{"compound": "hexagonal NiY₂Ge₃", "space_group": "P6/mmm", "system": "under biaxial strain of -1.5% in the (11-20) plane", "method": "DFT (r2SCAN)", "volume [Å³/atom]": 19.2}
{"compound": "CrIrZn4", "space_group": "C2/m", "method": "DFT (PBEsol)", "remark": "not the ground state", "compression modulus [GPa]": 153}
{"compound": "monoclinic Se", "space_group": "P2₁", "method": "HSEsol", "CBM effective mass [mₑ]": 1.13}
{"compound": "Cu3BiTe4", "space_group": "P-43m", "method": "DFT (PBEsol)", "average DOS within approximately ±0.2 eV of the Fermi level [states/eV per atom]": 0.589}
{"compound": "tetragonal Ti₂SrPbO₆", "space_group": "P4/mmm", "method": "DFT (r2SCAN)", "volume [Å³/atom]": 12.1}
{"compound": "Sc2TiZnN", "space_group": "P4/mmm", "method": "DFT (r2SCAN)", "heat of formation [eV/atom]": -1.05}
{"compound": "Pt5TiGe3", "space_group": "Amm2", "method": "PET-OMat-S (machine-learned potential)", "VRH shear modulus G [GPa]": 23.56, "aggregate Young's modulus Y (VRH) [GPa]": 67.19, "Poisson's ratio from the Hill-averaged bulk and shear moduli": 0.426, "longitudinal acoustic velocity (polycrystalline average) [km/s]": 3.596, "isotropic aggregate V_S [km/s]": 1.293, "θ_D^el [K]": 172.7}
{"compound": "2H-YCuO2", "space_group": "P63/mmc", "system": "-2.4% biaxial strain in the (10-10) plane", "method": "DFT-LDA", "CBM effective mass [mₑ]": 0.74}
{"compound": "hexagonal Sn₃Pd₂", "space_group": "P6₃/mmc", "method": "DFT (PBEsol)", "average DOS within approximately ±0.2 eV of the Fermi level [states/eV per atom]": 0.331, "VRH shear modulus G [GPa]": 32.93, "aggregate Young's modulus Y (VRH) [GPa]": 89.27, "stiffness matrix element C11 [GPa]": 139.2, "stiffness matrix element C12 [GPa]": 94.14, "stiffness matrix element C13 [GPa]": 71.60}
{"compound": "LuSiO", "space_group": "R-3m", "system": "+1.12% shear strain between [11-20] and [1-100]", "method": "hybrid DFT (HSE06)", "calculated energy gap [eV]": 1.24}
{"compound": "Ga6As3P2Sb", "space_group": "Cm", "system": "+3% uniaxial strain along [001], other dimensions held", "method": "DFT (r2SCAN)", "strong-absorption edge at α = 10 × 10⁴ cm⁻¹ [eV]": 1.496, "R at 589 nm [%]": 40.61, "refractive index n (λ = 589 nm)": 3.988, "absorption index k at 589 nm": 1.407, "refractive index n (λ = 193 nm)": 1.166, "absorption index k at 193 nm": 2.501}
{"compound": "Pd5Au4", "space_group": "C2/m", "method": "DFT (r2SCAN)", "calculated energy gap [eV]": 0.00}
{"compound": "trigonal Sn₄GeSi₇", "space_group": "P3m1", "method": "PET-OMat-S (machine-learned potential)", "heat of formation [eV/atom]": 0.18}
{"compound": "ZnFeCr3AlSe8", "space_group": "R3m", "method": "MACE-MPA-0 (machine-learned potential)", "remark": "not the ground state", "stiffness matrix element C44 [GPa]": 24.91, "Poisson's ratio from the Hill-averaged bulk and shear moduli": 0.318, "longitudinal acoustic velocity (polycrystalline average) [km/s]": 4.441, "isotropic aggregate V_S [km/s]": 2.295, "θ_D^el [K]": 276.4}
{"compound": "Ba2WInO6", "space_group": "Fm-3m", "method": "rSCAN", "calculated energy gap [eV]": 0.00}
{"compound": "trigonal MoV₂O₆", "space_group": "P-31m", "system": "cell parameters taken from Ta₂MoO₆", "method": "revTPSS", "remark": "doubtful: the average over energy may be far from the value at the Fermi level itself, and can even change the other way", "average DOS within approximately ±0.2 eV of the Fermi level [states/eV per atom]": 0.375}